Simulation summary

rev-vdW-DF2 run on adlayer of dmpd on Ru(10-15), 1.69 nm² cell, dmpd: 2,4-dimethylpentadienyl finished: surface work function at 0.6 adsorbates/nm² = 4.40 eV, layer-averaged Bader charge of the adsorbates at a surface density of 0.6 nm⁻² = -0.45 e, surface work function at 1.2 adsorbates/nm² = 4.01 eV, layer-averaged Bader charge of the adsorbates at a surface density of 1.2 nm⁻² = -0.50 e, surface work function at 1.8 adsorbates/nm² = 3.78 eV, layer-averaged Bader charge of the adsorbates at a surface density of 1.8 nm⁻² = -0.50 e
rev-vdW-DF2 run on molybdenum (111) surface with adsorbed NH, 1.2 nm² of surface per periodic cell finished: surface work function at 0.8 adsorbates/nm² = 4.11 eV, layer-averaged Bader charge of the adsorbates at a surface density of 0.8 nm⁻² = -0.98 e, surface work function at 3.3 adsorbates/nm² = 3.67 eV, layer-averaged Bader charge of the adsorbates at a surface density of 3.3 nm⁻² = -1.00 e, surface work function at 5.8 adsorbates/nm² = 3.24 eV, layer-averaged Bader charge of the adsorbates at a surface density of 5.8 nm⁻² = -1.01 e